DFT results

| Crystal | Case | Theory | Remark | Base-10 logarithm of the uptake rate on Ru(0001) relative to SiO2 at 150 °C | Base-10 logarithm of the uptake rate on Ru(0001) relative to SiO2 at 250 °C | Base-10 logarithm of the uptake rate on Ru(0001) relative to SiO2 at 350 °C |
|---|---|---|---|---|---|---|
| bare Ru(0001) versus amorphous SiO2 with 4.1 OH per nm² | initial uptake of trihydrido(trimethylamine)aluminium with no inhibitor, precursor at 10 Pa | transition-state theory on r2SCAN+rVV10 (no better than guessing on published processes) | this method missed its lab check on sticking probabilities; first steps on ideal surfaces, not a film's selectivity; one patch of a glass that a learned potential made; the slab has a lower form; this approach missed its lab check on selectivity; uptake on Ru(0001) may be too high | 0.0 | 0.0 | 0.1 |